| Compound | Space group | System | Functional | Remark | Result |
|---|---|---|---|---|---|
| Sc2IF5 | P4/mmm, no. 123 | - | a fit to the RPA's screening (on r2SCAN's bands) | - | inverse range of the screening 1.23 Å⁻¹ |
| SiTe2 (0001) | P-3m1, no. 164 | - | vdW-DF-cx | - | work function 4.91 eV |
| Mo6RaO12 | P1, no. 1 | - | hybrid DFT (HSE06) | - | computed band gap 0.94 eV |
| W4CoNiB4 | Pmmm | interstitial H | DFT (r2SCAN) | in a cell of 20 atoms | binding energy of one added H atom -1.15 eV; volume that one added H atom takes up 2.5 Å³ |
| AgCuReCl6 | P21 | - | r2SCAN+rVV10 | - | energy of formation -0.80 eV per atom |
| Ac4TeSeS4 | P2/m, no. 10 | gap: HSE06, wavelength: 589, thickness: 500 | r2SCAN with spin-orbit coupling, by independent particles and with the shift to HSE06's gap, where absorption reaches 1 per μm | 0.41 eV above the gap | photon energy at which absorption reaches 1 per μm with spin-orbit coupling 3.46 eV |
| GdBa35Ge16O4 | Pm, no. 6 | - | r2SCANh | the magnetic order is undecided | largest atomic moment 7.24 μB; magnetisation 0.05 T |
| AgTe3 | Im-3m | (321) surface | r2SCAN+rVV10 | - | surface energy 0.43 J/m² |